Within PBEsol ΔSCF on r2SCAN+rVV10 geometries, a C atom (in C3H9O4Si; bonded to 3 H and O; one of 2 alike) of the adsorbed product of the step O-SiMe2(OMe)* + O3 → O-SiMe(OMe)(OOOMe)* (earlier: SiMe2(OMe)2 binds at O-H and loses OMe as MeOH) on α-cristobalite SiO2(101) with 4.9 single silanols per nm² (coverage 0.61 per nm²) (remark: not checked against measurements; the product may have lower forms) is found to have a core-level C 1s binding-energy shift (relative to C bonded to 3 H and O in gaseous SiMe2(OMe)2) of 0.00 eV.

Within PBEsol ΔSCF on r2SCAN+rVV10 geometries, a C atom (bonded to H, 2 C and Zr; one of 5 alike) of intact adsorbed ZrCp(NMe2)3 on Al<sub>2</sub>O<sub>3</sub> (amorphous, 7.2 surface OH per nm²) (coverage 0.45 per nm²) (remark: not checked against measurements; one small patch, and a learned potential made the glass; the surface is metastable, as it has a lower form; at best metastable, as a reacted form is lower; a bond of the surface opens) is found to have a core-level C 1s binding-energy shift relative to C bonded to H, 2 C and Zr in gaseous ZrCp(NMe2)3 of 0.40 eV.

A C atom (in C2H6Al; bonded to 3 H and Al; C-Al 1.98 Å) of the adsorbed product of the step O-H* + AlMe3 → O-AlMe2* + CH4 on hydroxyl-terminated monoclinic HfO<sub>2</sub> (-111) (terminal OH: 2.3 nm⁻², bridging OH: 2.3 nm⁻², H<sub>2</sub>O: 2.3 nm⁻²) (coverage 0.76 per nm²) was studied in PBEsol ΔSCF on r2SCAN+rVV10 geometries (remark: not checked against measurements; the product may have lower forms), where its ΔBE(C 1s) vs. C bonded to 3 H and Al in AlMe3(g) equals -1.31 eV.

Within PBEsol ΔSCF on HSE06 geometries, a C atom (bonded to 1 C at 1.29 Å and 2 Si at 1.84 to 1.86 Å; bonded to the added C; 0.7 Å into the amorphous SiO2 from the interface) at interstitial C (charge +2; 1.6 Å into the amorphous SiO2 from the interface) in a stack of SiO<sub>2</sub>/4H-SiC(1-100) (remark: atoms' shifts narrowly missed their lab check; one small model of the interface; includes a wider rearrangement of the stack; atoms move off their sites; includes this model's interface dipole) is found to have a C 1s core-level shift relative to the mean binding energy inside defect-free 4H-SiC of 1.48 eV, an initial-state C 1s CLS vs. the mean line of the defect-free 4H-SiC interior of 0.71 eV and a C 1s binding energy shift due to final-state effects, relative to the average inside the 4H-SiC with the defect absent of 0.77 eV.